First-principles data

V6PtIn (space group Pm-3)
functional: r2SCAN
mean Bader charge (V): 0.57 e
mean Bader charge (Pt): -2.27 e
mean Bader charge (In): -1.14 e

As2Te2S (space group P-1)
functional: r2SCAN+rVV10
mean Bader charge (As): 0.36 e
mean Bader charge (Te): -0.05 e
mean Bader charge (S): -0.61 e

KTl3F6 (space group P2_1/c)
functional: r2SCAN
mean Bader charge (K): 0.89 e
mean Bader charge (Tl): 1.22 e
mean Bader charge (F): -0.76 e

CaPd2P (space group Cmcm)
functional: r2SCAN
mean Bader charge (Ca): 1.40 e
mean Bader charge (Pd): -0.44 e
mean Bader charge (P): -0.52 e

FeRh3Sb8 (space group P2/m)
functional: r2SCAN
mean Bader charge (Fe): 0.14 e
mean Bader charge (Rh): -0.58 e
mean Bader charge (Sb): 0.20 e

delafossite silver indium oxide
functional: r2SCAN
mean Bader charge (Ag): 0.51 e
mean Bader charge (In): 1.95 e
mean Bader charge (O): -1.23 e

ScNi2Cu (space group I4/mmm)
functional: r2SCAN
mean Bader charge (Sc): 1.51 e
mean Bader charge (Ni): -0.58 e
mean Bader charge (Cu): -0.35 e

Fe2PtGe (space group P4/mmm)
functional: r2SCAN
mean Bader charge (Fe): 0.51 e
mean Bader charge (Pt): -1.13 e
mean Bader charge (Ge): 0.11 e

NiZnP (space group F-43m)
functional: r2SCAN
mean Bader charge (Ni): -0.08 e
mean Bader charge (Zn): 0.62 e
mean Bader charge (P): -0.54 e

TaNb3N (space group P2/m)
functional: r2SCAN
mean Bader charge (Ta): -0.21 e
mean Bader charge (Nb): 0.65 e
mean Bader charge (N): -1.76 e

Ba2AgZn3Ga4 (space group P-4m2)
functional: r2SCAN
mean Bader charge (Ba): 1.23 e
mean Bader charge (Ag): -0.51 e
mean Bader charge (Zn): -0.25 e
mean Bader charge (Ga): -0.30 e

CaCrGe2O6 (space group P2_1/c)
functional: r2SCAN+U
mean Bader charge (Ca): 1.65 e
mean Bader charge (Cr): 1.49 e
mean Bader charge (Ge): 2.45 e
mean Bader charge (O): -1.34 e

Nb4Rh5Ga (space group Pmmm)
functional: r2SCAN
mean Bader charge (Nb): 1.09 e
mean Bader charge (Rh): -0.94 e
mean Bader charge (Ga): 0.34 e

RaGa2 (space group P6/mmm)
functional: r2SCAN
mean Bader charge (Ra): 1.23 e
mean Bader charge (Ga): -0.62 e

silicon dioxide (space group C2/m)
functional: r2SCAN
mean Bader charge (Si): 3.37 e
mean Bader charge (O): -1.68 e

HoFe6Sn6 (space group Immm)
functional: r2SCAN
mean Bader charge (Ho): 1.44 e
mean Bader charge (Fe): 0.01 e
mean Bader charge (Sn): -0.25 e

CaAg2Te2 (space group P-3m1)
functional: r2SCAN+rVV10
mean Bader charge (Ag): 0.18 e
mean Bader charge (Ca): 1.46 e
mean Bader charge (Te): -0.91 e

Ba6SbPo2I3 (space group C2/m)
functional: r2SCAN+rVV10
mean Bader charge (Ba): 1.28 e
mean Bader charge (Sb): -1.94 e
mean Bader charge (Po): -1.46 e
mean Bader charge (I): -0.94 e

AgIrCl2F4 (space group C2/m)
functional: r2SCAN
mean Bader charge (Ag): 0.88 e
mean Bader charge (Ir): 2.07 e
mean Bader charge (Cl): -0.30 e
mean Bader charge (F): -0.59 e

VOBrCl (space group C2)
functional: r2SCAN+U+rVV10
mean Bader charge (V): 1.96 e
mean Bader charge (O): -0.93 e
mean Bader charge (Br): -0.47 e
mean Bader charge (Cl): -0.56 e

CaNi2B (space group P6_222)
functional: r2SCAN
mean Bader charge (Ca): 1.33 e
mean Bader charge (Ni): -0.39 e
mean Bader charge (B): -0.55 e

NaCa2MnCl8 (space group P2/m)
functional: r2SCAN+U+rVV10
mean Bader charge (Na): 0.89 e
mean Bader charge (Ca): 1.60 e
mean Bader charge (Mn): 1.64 e
mean Bader charge (Cl): -0.72 e

CrGeSe4 (space group C2/m)
functional: r2SCAN+rVV10
mean Bader charge (Cr): 1.22 e
mean Bader charge (Ge): 1.00 e
mean Bader charge (Se): -0.56 e

Mg7In (space group I4/mmm)
functional: r2SCAN
mean Bader charge (Mg): 0.48 e
mean Bader charge (In): -3.38 e